Within hybrid DFT (HSE06), tetragonal CsErSe₄ (space group No. 125) ([001] axis strained uniaxially by +1.6%) (remark: not the ground state) is found to have a largest spin moment on one atom of 2.998 μB.
tetragonal ordered Al₀.₅Ga₀.₅P (space group No. 115) was studied in DFT-PBE, where its energy of formation equals -0.5 eV per atom.